Simulation summary

Q: What does DFT-PBEsol give for Cd4SSe2Te (R3m)?
A: The lowest zone-center optical phonon frequency (negative if imaginary) is 23.89 cm⁻¹.

Q: What does DFT (LDA) give for CdSiBi2 (I-42d) (+2% uniaxial strain along [100])?
A: The lowest zone-center optical phonon frequency (negative if imaginary) is 18.23 cm⁻¹.

Q: What does DFT-r2SCAN give for Ba3In4O9 (R-3)?
A: The lowest zone-center optical phonon frequency (negative if imaginary) is -75.87 cm⁻¹, the average high-frequency dielectric constant is 4.302, the directionally averaged long-wavelength refractive index is 2.074 and the Δn (ne − no) is 0.045.

Q: What does MACE-MPA-0 (machine-learned potential) give for Ta2Cu3IrAl2 (P4mm)?
A: The lowest zone-center optical phonon frequency (negative if imaginary) is 59.34 cm⁻¹.

Q: What does PET-OMat-S (machine-learned potential) give for In2TlAl2Sb5 (Imm2) (3 GPa)?
A: The lowest zone-center optical phonon frequency (negative if imaginary) is 16.48 cm⁻¹.

Q: What does DFT-PBEsol give for Li4AgCl5 (R3m) (uniaxial strain ε = +2% along [1-100])?
A: The lowest zone-center optical phonon frequency (negative if imaginary) is 20.75 cm⁻¹, the average high-frequency dielectric constant is 2.802 and the directionally averaged long-wavelength refractive index is 1.674.

Q: What does MACE-MPA-0 (machine-learned potential) give for CsTaTeO6 (P312)?
A: The lowest zone-center optical phonon frequency (negative if imaginary) is 41.05 cm⁻¹.

Task: estimate the DFT-PBEsol result for MgPbHg2S4 (I-42m).
Answer: lowest zone-center optical phonon frequency (negative if imaginary) 19.31 cm⁻¹, average high-frequency dielectric constant 7.215 and directionally averaged long-wavelength refractive index 2.686

Task: estimate the DFT-HSE06 result for Rb2AgInF6 (Fm-3m).
Answer: lowest zone-center optical phonon frequency (negative if imaginary) -65.42 cm⁻¹

Q: What does r2SCAN+rVV10 give for SnSb2Te4 (R-3m)?
A: The lowest zone-center optical phonon frequency (negative if imaginary) is 33.39 cm⁻¹.

Q: What does DFT-r2SCAN give for In4GaP2Sb3 (R3m) (ε_biax = +2% in the (0001) plane, all other strains zero)?
A: The lowest zone-center optical phonon frequency (negative if imaginary) is 29.66 cm⁻¹.

Task: estimate the DFT-PBEsol result for Ti6Sn2O (Fm-3m).
Answer: lowest zone-center optical phonon frequency (negative if imaginary) 94.72 cm⁻¹

Q: What does AM05 give for PbCl2 (P21/m) (+1.5% biaxial strain in the (100) plane)?
A: The lowest zone-center optical phonon frequency (negative if imaginary) is 36.69 cm⁻¹.

Task: estimate the DFT-HSE06 result for CaScLi2Ga2 (P-3m1) (+3% biaxial strain in the (0001) plane).
Answer: lowest zone-center optical phonon frequency (negative if imaginary) 69.90 cm⁻¹

Task: estimate the vdW-DF3-opt2 result for Y2ScGaN4 (Pmmm) (cell parameters taken from Y2ScInN4).
Answer: lowest zone-center optical phonon frequency (negative if imaginary) -216.9 cm⁻¹

Q: What does DFT-r2SCAN give for Ca4TaNbN6 (C2)?
A: The lowest zone-center optical phonon frequency (negative if imaginary) is 72.89 cm⁻¹, the average high-frequency dielectric constant is 5.943 and the directionally averaged long-wavelength refractive index is 2.438.